DFT results

- tetragonal HfZr2TiN (P4/mmm): r2SCAN calculated E_g (with SOC) 0.00 eV
- orthorhombic CuCoGeS4 (Imma): r2SCAN ratio of bulk to shear moduli (K/G) 1.71, longitudinal elastic wave velocity (v_l) 6.36 km s⁻¹, transverse sound velocity 3.64 km s⁻¹, mean sound velocity v_m 4.05 km s⁻¹, θ_Debye 475 K, κ_min 1.2 W/m·K
- triclinic C14H14N4O6 (P-1): r2SCAN+rVV10 hole mass 17° off the a-axis 9.2 m_e, hole eff. mass (14° from c) 34 m_e
- cubic NiHg4 (Im-3m): r2SCAN compression modulus 68 GPa
- BaAu2GeS4 (I222): r2SCAN+rVV10 electron occupation of the 4p subshell per germanium atom 2.2, electron occupation of the 3p subshell per sulfur atom 4.8, centroid of the occupied S 3p PDOS (E_VBM = 0) -3.66 eV
- Na2YPuO4 (P2/m): r2SCAN ΔE_hull 19 meV/atom, cohesive energy E_c 5.48 eV atom⁻¹, mass density 6.39 g/cm^3, ΔH_f (incl. SOC) -2.861 eV atom⁻¹
- TiNb11 (Cmmm): r2SCAN Drude plasma energy ħΩ_p 6.09 eV, rms band velocity at the Fermi level 4.11 ×10⁵ m/s, ρ·λ 5.94 ×10⁻¹⁶ Ω m², lowest plasma frequency ω_p 5.45 eV, maximum plasma energy ħω_p 7.06 eV, ρλ along the most favorable axis 4.45 ×10⁻¹⁶ Ω m²
- orthorhombic C12H12NaO12Yb (C2221): r2SCAN+rVV10 mass density 2.41 g/cm^3